Formula; Symmetry; Method; Remark; E_mix (ref. PbO2 and SnO2, both P42/mnm) [meV/atom]
Sn3PbO8; Immm; PBE+D3; doubtful: the cell and its end members may not have kept one structure; 10.38